{"compound": "α-PtO2", "space_group": "P-3m1", "method": "vdW-DF3-opt2", "net magnetic moment [μB per atom]": 0.0}
{"compound": "CoNbCl6", "space_group": "P312, No. 149", "method": "r2SCAN+U", "remark": "the magnetic order is undecided", "net magnetic moment [μB per atom]": 0.0}
{"compound": "FeVOF6", "space_group": "Ima2, No. 46", "method": "r2SCAN+U", "net magnetic moment [μB per atom]": 0.0}
{"compound": "TiMoB2", "space_group": "Amm2, No. 38", "method": "DFT-r2SCAN", "net magnetic moment [μB per atom]": 0.0}
{"compound": "Mn2Fe2Co3Ni", "space_group": "P4/mmm, No. 123", "method": "DFT-PBE", "net magnetic moment [μB per atom]": 2.3}
{"compound": "Mg3Au2In3", "space_group": "P4/mmm", "method": "DFT-PBE", "net magnetic moment [μB per atom]": 0.0}
{"compound": "Sr3Lu8O15", "space_group": "Cm, No. 8", "method": "DFT-HSE06", "net magnetic moment [μB per atom]": 0.0}
{"compound": "Th3NbSn3Sb2", "space_group": "P63/mcm", "method": "DFT-r2SCAN", "net magnetic moment [μB per atom]": 0.0}
{"compound": "Ba3Nb2O8", "space_group": "C2, No. 5", "method": "DFT-r2SCAN", "net magnetic moment [μB per atom]": 0.0}
{"compound": "Ni2ZrSnS6", "space_group": "R3", "method": "DFT-r2SCAN", "net magnetic moment [μB per atom]": 0.0}
{"compound": "Li5Ni3O8", "space_group": "C2/m", "method": "DFT-r2SCAN", "net magnetic moment [μB per atom]": 0.0}
{"compound": "NbN", "space_group": "P63/mcm", "method": "DFT-PBE", "net magnetic moment [μB per atom]": 0.0}